Calculated properties

## C10H10O2S2 (space group C2/c), +1.5% biaxial strain in the (010) plane, other dimensions held
r2SCAN+D3(BJ) results
m_e*: 2.45 m_e

## C6H22Br4N2Sn (space group P-1), at 4 GPa
r2SCAN+D3(BJ) results
m_e*: 1.11 m_e

## InSeBr (space group P63mc)
r2SCAN+D3(BJ) results
m_e*: 0.51 m_e

## strontium tin fluoride (Sr2SnF8) (space group C2/m)
HSE06 results
m_e*: 0.73 m_e

## Cl2HNa (space group Pnnm), uniaxial [010] strain of +4.5%, laterally clamped
vdW-DF-cx results
m_e*: 0.44 m_e

## cadmium mercury zinc oxide (CdHgZn4O6) (space group P3m1)
HLE16 results
m_e*: 0.34 m_e

## AsCaPRb2Sr (space group Pm), uniaxial [100] strain of +3%, laterally clamped
TM results
m_e*: 0.24 m_e

## Cl2HgPb2S2 (space group C2/m), +1% equibiaxial strain in (001)
PBEsol results
remark: doubtful: it relaxed to a cell whose proportions differ from the given one's by over 8%
m_e*: 0.50 m_e

## Al2SSe3Tl2 (space group Pm)
mBEEF results
m_e*: 0.43 m_e

## NaNbO2 (space group P-6m2)
MGGAC results
m_e*: 1.00 m_e

## vacancy-ordered double perovskite Rb2SeBr6 (space group Fm-3m)
PBEsol results
m_e*: 0.33 m_e

## KZnAs (space group P63/mmc)
PBEsol results
m_e*: 0.05 m_e

## Mg2S2Te3Zn3 (space group R3m), uniaxially strained by -1% along [1-100]
PBEsol results
m_e*: 0.17 m_e

## LiICl2 (space group P63/mmc), at 2 GPa
r²SCAN results
m_e*: 0.51 m_e

## tin(II) bromide (SnBr2) (space group Pnma), uniaxially strained by -3% along [001]
r2SCAN+rVV10 results
m_e*: 0.54 m_e

## Be4MgSSe4 (space group R3m)
EV93 results
m_e*: 0.42 m_e

## lead tungstate (PbWO4) (space group I41/amd)
PBEsol results
m_e*: 0.89 m_e

## C20H17ClN2O4 (space group P1), at 4.5 GPa
MVS results
remark: doubtful
m_e*: 4.95 m_e

## scandium gallium aluminum phosphide (Sc3Ga2Al3P8) (space group Cmm2), -1.6% equibiaxial strain in (001)
r²SCAN results
m_e*: 0.36 m_e

## C2H4O2SSe (space group Pc), at 4.5 GPa
TM results
m_e*: 0.85 m_e

## OPoSr2 (space group P4/nmm)
PBEsol results
m_e*: 0.31 m_e

## BaCuPSe4 (space group I-4)
PBEsol+D3(BJ) results
m_e*: 1.15 m_e

## calcium hafnium zirconium oxide (Ca2Hf2ZrO8) (space group C2/m)
PBEsol results
m_e*: 0.97 m_e

## Ba2IKO6 (space group R-3), uniaxial [11-20] strain of +1.6%, laterally clamped
PBEsol results
m_e*: 0.62 m_e